Calculated properties

compound, space group, case, method, remark, result
rhombohedral FrCrTe2, No. 166, -, HSE06, doubtful, hole mass (harmonic mean over directions) 0.380 m_e
RbKNaAgF6, F-43m, -, SOGGA, -, formation energy -2.1 eV/atom
Ba3ScPt4, P4/mmm, -, PBEsol, -, density of states within about 0.2 eV of the Fermi level 0.296 states/eV per atom; shear modulus (Hill average) 24.47 GPa; Young's modulus (Hill average) 65.71 GPa; elastic constant C11 106.0 GPa; elastic constant C12 46.81 GPa; elastic constant C13 49.02 GPa
rhombohedral Ta4Ge3P, No. 166, -, WC, -, density of states within about 0.2 eV of the Fermi level 0.379 states/eV per atom
orthorhombic Pd6CoAl2, No. 69, -2% (001) biaxial strain, PET-OMat-S (machine-learned potential), -, "energy relative to the unstrained cell 8.156 meV/atom; mean in-plane stress, positive in tension -4.761 GPa"
tetragonal Fe2PtNi9, No. 123, -, LDA (VWN), -, density of states within about 0.4 eV of the Fermi level 1.142 states/eV per atom; spin polarisation near the Fermi level -43.72 %; largest spin moment on one atom 2.768 μB
monoclinic Sn2SiGe2, No. 8, -, r2SCAN, -, formation energy 0.1 eV/atom
C28H22O2S4, P21/c, -, HSE06+D3(BJ), doubtful: the cell isn't fully relaxed, lowest optical phonon at the zone centre (negative if imaginary) 18.16 cm⁻¹